Calculated properties

Formula	Symmetry	Case	Method	Remark	Result
Co3Mn	Pmmm	-	PBE	-	a-axis length 2.493 Å; lattice parameter b 3.455 Å; lattice constant c 4.979 Å; density 8.975 g cm⁻³; avg. NN distance rNN 2.467 Å; shortest interatomic distance 2.467 Å
Zn2MgO3(010)	Imm2	9.8 Å thick film	PBE	-	surface energy per unit area 0.9 J/m2
CsCl-type AgLi	Pm-3m	-	PBE	doubtful: the cell and its end members may not have kept one structure	mixing energy relative to Li and Ag in the Im-3m structure -237.4 meV/atom
Sn3ZrS8	C2/m	-	rev-vdW-DF2	-	mean atomic volume 23 Å3/atom